Simulation summary

Ir2S3 (iridium(III) sulfide) [Pbcn] by r2SCAN+rVV10 => bulk modulus 198 GPa
β-SeO2 [Pmc21], (100) surface by r2SCAN+rVV10 => surface energy 0.43 J/m²
CaSc2Te4 [C2/m], temperature: 300 by r2SCAN+rVV10 => lattice thermal conductivity in its best direction at 300 K by the Boltzmann equation in r2SCAN 5.06 W/(m K), mean lattice thermal conductivity with one isotope of each element at 300 K by the Boltzmann equation in r2SCAN 3.75 W/(m K), share of the heat-carrying phonons' scattering that is by four-phonon collisions at 300 K by the Boltzmann equation in r2SCAN 6.1 %, free path beyond which half of the heat is carried at 300 K by the Boltzmann equation in r2SCAN 39.7 nm, lattice thermal conductivity along a at 300 K by the Boltzmann equation in r2SCAN 2.26 W/(m K), lattice thermal conductivity along b at 300 K by the Boltzmann equation in r2SCAN 5.06 W/(m K)
Ca2ZnGe2O7 [P-421m] by r²SCAN => density 4.10 g/cm³, energy above competing phases 29 meV/atom, cohesive energy 5.13 eV/atom
Na2PdP [Cmcm] by r²SCAN => least plasma energy over polarisations 1.26 eV, ratio of the second-greatest to the greatest of the three principal plasma energies 0.76, share of sunlight that a flat surface absorbs 66 %, transmittance of daylight through a film 10 nm thick 65 %, plasmonic quality −ε1/ε2 at 633 nm 0.00, reflectance at 633 nm 36 %
ScMoSi [Pnma] by anisotropic Eliashberg theory in r2SCAN => superconducting temperature by anisotropic Eliashberg theory in r2SCAN, with any correction for spin-orbit coupling 0.0 K
Mg4TeSe2S [I-42m], temperature: 300 by r²SCAN => lattice thermal conductivity along c at 300 K by the Boltzmann equation in r2SCAN 10.73 W/(m K), rise in the lattice thermal conductivity in r2SCAN at 300 K with one isotope of each element 5.6 %
AgCuCdSiSe4 [I-4], (001) surface by r²SCAN => surface energy 0.27 J/m²
Sc2CoSi2 [C2/m] by r²SCAN (remark: the magnetic order is undecided) => largest atomic moment 0.70 μB, magnetisation 0.06 T, size of the spin polarisation at Fermi level 36 %, lead of parallel spins over the best other order -2 meV per magnetic atom
Mn4FeAl5 [C2/m] by r²SCAN => formation energy -0.31 eV per atom
SrNb2O6 (strontium metaniobate) [Pbcn] by HSE => net magnetic moment 0.00 μB per atom
CaLa2Te4 [I-42d] by DD-RSH-CAM with spin-orbit coupling => theoretical band gap 1.54 eV
FeAl2S4 [P-3m1], (0001) surface by r2SCAN+rVV10 => surface energy 0.13 J/m²
Be5Te3Se2 [C2] by r²SCAN => net magnetic moment 0.00 μB per atom
TbSF [P4/nmm] by r²SCAN => density 7.12 g/cm³, energy above competing phases -32 meV/atom [measured: density = 7.04 g/cm³ (tetragonal PbFCl type, X-ray density)]
ZnGa5O8 [F-43m] by r²SCAN => contrast of the reflectance between polarisations at 633 nm 0 points, redness a* less yellowness b* 35.7
Sb2Te3 (antimony telluride) [C2/m], (40-1) surface plane by r2SCAN+rVV10 => surface energy 0.27 J/m²
ordered HgSe0.75S0.25 (01-12) surface [P3221] by r2SCAN+rVV10 => surface energy 0.59 J/m²
Cs5Bi2 [Ibam] by r²SCAN => density 4.55 g/cm³, energy above competing phases 39 meV/atom, cohesive energy 1.61 eV/atom, states at Fermi level 1.13 per eV per atom
NaSb3O4Br2 [Amm2], temperature: 300 by HSE => lattice thermal conductivity in its best direction at 300 K by the Boltzmann equation in HSE06 2.33 W/(m K), mean lattice thermal conductivity with one isotope of each element at 300 K by the Boltzmann equation in HSE06 1.81 W/(m K), share of the heat-carrying phonons' scattering that is by four-phonon collisions at 300 K by the Boltzmann equation in HSE06 13.2 %, free path beyond which half of the heat is carried at 300 K by the Boltzmann equation in HSE06 8.9 nm, lattice thermal conductivity along a at 300 K by the Boltzmann equation in HSE06 2.31 W/(m K), lattice thermal conductivity along b at 300 K by the Boltzmann equation in HSE06 2.33 W/(m K)
BiIn2Te3 [Immm] by r2SCAN+rVV10, from the optical spectrum => plasma energy of the free electrons 4.32 eV
Y2Sc2O [P4/mmm] by r²SCAN => net magnetic moment 0.00 μB per atom
Mn3Co4Ga [I4/mmm] by r2SCAN+DMFT at 600 K with a fixed double counting, paramagnetic, with an assumed rate for phonons => resistivity at 600 K by DMFT 153 μΩ cm, Seebeck coefficient at 600 K by DMFT 14.4 μV/K
Sr2CuGaO3S [P4/nmm] by Boltzmann equation in r2SCAN+rVV10 => share of the lattice thermal conductivity that is tunnelling between modes at 300 K by the Boltzmann equation in r2SCAN 10.71 %, ratio of the best direction's lattice thermal conductivity to the worst's at 300 K by the Boltzmann equation in r2SCAN 2.36, lattice thermal conductivity in its worst direction at 300 K by the Boltzmann equation in r2SCAN 1.71 W/(m K), mean width of the phonons, as a share of their frequency, at 300 K by the Boltzmann equation in r2SCAN 4.17 %, mean lattice thermal conductivity at 300 K by the Boltzmann equation in r2SCAN 3.25 W/(m K)
Ba2LaAg5Se6 [C2/m] by r²SCAN => bulk modulus 47 GPa
Mn2SiO4 (manganese orthosilicate) [I-42d] by HSE => theoretical least direct gap 4.20 eV
ordered CdSe0.2S0.8 [Cmc21] by r2SCAN+rVV10 => volume 25.7 Å³ per atom
BeP2 (beryllium diphosphide) [C2/c] by r2SCAN+rVV10 => lattice thermal conductivity along a at 300 K by the Boltzmann equation in r2SCAN 94.03 W/(m K), lattice thermal conductivity along b at 300 K by the Boltzmann equation in r2SCAN 92.05 W/(m K), lattice thermal conductivity along c at 300 K by the Boltzmann equation in r2SCAN 80.43 W/(m K), free path beyond which half of the heat is carried at 300 K by the Boltzmann equation in r2SCAN 388.2 nm, mean lattice thermal conductivity with one isotope of each element at 300 K by the Boltzmann equation in r2SCAN 88.14 W/(m K), share of the heat-carrying phonons' scattering that is by four-phonon collisions at 300 K by the Boltzmann equation in r2SCAN 5.0 %
Sr3MgTa2O9 (strontium magnesium tantalate) [P-3m1] by r²SCAN => net magnetic moment 0.00 μB per atom
TbCrO4 (terbium chromate(V)) [I41/amd] by r2SCAN+U, with HSE06's ε∞ => highest vibration at Γ, with the longitudinal shift 947 cm⁻¹, static birefringence 1.19
Hf2(CN2)N2 [P-3m1] by HSE => formation energy -1.17 eV per atom
InGeTe3 [P-31m] by r2SCAN+rVV10 => theoretical band gap 0.73 eV